We ran r2SCAN+rVV10 on a reconstructed, initially clean β-Si$_3$N$_4$(0001) slab with 3 F substituted for each of 2.7 N atoms per nm² (A = 1.50 nm² per surface cell) (remark: a rebuilt layer, which a real surface needn't reach; this coverage is unstable against its neighbours, or a lower structure was missed) and found that its mean Bader charge before modification of surface Si bonded to 1 F of the added atoms is 3.10 e, its mean net atomic charge (Bader) after modification, surface Si with 1 added F neighbors is 3.26 e, its average initial length of the Si–N back bonds left unbroken by the modification, for surface Si atoms that bond to 1 added F is 1.772 Å and its d$_{bb}$(Si–N), mean over intact back bonds, after modification, surface Si bonded to 1 added F is 1.725 Å.

We ran PBE0-D3(BJ) on gaseous NbF and found that its permanent dipole moment is 2.78 D, its E(HOMO) is -5.20 eV, its calculated frontier orbital energy gap is 2.87 eV, its vibrational zero-point energy is 3.9 kJ/mol, its absolute entropy at 298 K (standard state) is 248 J/(mol K) and its harmonic wavenumber of the strongest infrared band is 654 1/cm.

We ran rev-vdW-DF2 on the reaction Ir(Me-amd)(CO)2* + H* → Ir(CO)2* + HMe-amd* on Al/Ir-terminated IrAl(110) (HMe-amd: N,N'-dimethylacetamidine, Me-amd: N,N'-dimethylacetamidinate) (remark: this method missed its lab check; the saddle is only one stage's, and another may be higher; DFT didn't follow the whole path) and found that its E$_a$ relative to separately adsorbed reactants is 1.05 eV.

We ran r2SCAN molecular dynamics on the recoil ejection of O from the surface of pristine NiO(100) (7.579 eV O recoil perpendicular to and away from the surface, outermost site, 5 O–Ni surface bonds, cell area 1.38 nm², 0 K, one run) and found that its normal kinetic energy of the O atom at 67.01 fs is 0.62 eV and its normal kinetic energy of the O atom at 88.01 fs is 0.45 eV.